* CrCuF7 (C2/m, No. 12): r²SCAN+U+rVV10 average volume per atom 11.6 A^3/atom